DFT results

r2SCAN predicts that ordered Hf0.5Zr0.5C [#156] has a formation energy of -1.01 eV/atom.
MS-B86bl predicts that ZnPb3Se2Te2 [#25] (remark: doubtful: it includes the strain energy of another functional's geometry) has a formation energy of -0.37 eV/atom.
vdW-DF-C09 predicts that PtFe7 [#47] (remark: doubtful: it includes the strain energy of another functional's geometry) has a formation energy of 0.01 eV/atom.
SG4 gives V3Ta3Ti2 [#71] a formation energy of 0.04 eV/atom.
HSE06 gives Tl2CsOCl [#127] (remark: doubtful: it includes the strain energy of another functional's geometry) a formation energy of -0.88 eV/atom.
r2SCAN gives Sn2Hg3Se2Te3 [#12] (remark: doubtful: it includes the strain energy of another functional's geometry) a formation energy of -0.16 eV/atom.
LAK predicts that Ag2SrS2 [#141] (remark: doubtful: it includes the strain energy of another functional's geometry) has a formation energy of -1.13 eV/atom.
SevenNet-0 (machine-learned potential) gives Ti4FeAu [P4/mmm] a formation energy of -0.35 eV/atom.
HSE06 predicts that Ag4Ba2SrCaBi4 [C2/m] has a formation energy of -0.74 eV/atom.
OFR2 gives Zn4Pd4MgLi3 [#8] (remark: doubtful: it includes the strain energy of another functional's geometry) a formation energy of -0.46 eV/atom.
PET-OMAD-S (machine-learned potential) predicts that NbW2Pt2Al4 [C222] has a formation energy of -0.20 eV/atom.
LAK predicts that Sc4SrBaO8 [#162] has a formation energy of -3.50 eV/atom.
optB88-vdW gives Nb2IrAl5 [C2/m] (remark: doubtful: it includes the strain energy of another functional's geometry) a formation energy of -0.30 eV/atom.
SCAN gives TiHgCdSe4 [#82] (remark: doubtful: it includes the strain energy of another functional's geometry) a formation energy of -0.69 eV/atom.
HSE06 gives MgHg3CdSe5 [#21] a formation energy of -0.61 eV/atom.
PET-OMat-S (machine-learned potential) gives Cs2CeCl6 (cesium hexachlorocerate(IV)) [#164] a formation energy of -2.25 eV/atom. Experimentally, Cs2CeCl6 (phase not stated) has a formation enthalpy of -1974.1 kJ/mol (298 K).
r2SCAN predicts that PbFe7 [#139] has a formation energy of 0.18 eV/atom.
LDA gives Be2Hg2SeTe3 [#156] (remark: doubtful: it includes the strain energy of another functional's geometry) a formation energy of -0.19 eV/atom.
r2SCAN predicts that Bi2SnTi6 [#189] has a formation energy of -0.21 eV/atom.
r2SCAN+D4 gives C5H8NO3PS [#14] (remark: doubtful: it includes the strain energy of another functional's geometry) a formation energy of -0.61 eV/atom.
SG4 gives PtSn2S4Se2 [#12] (remark: doubtful: it includes the strain energy of another functional's geometry) a formation energy of -0.43 eV/atom.
r2SCAN gives In3GaP3As [#6] a formation energy of -0.38 eV/atom.
AM05 gives AuP3O8 [#12] a formation energy of -1.67 eV/atom.
PBEsol predicts that PtRu2Ti3 [#123] has a formation energy of -0.73 eV/atom.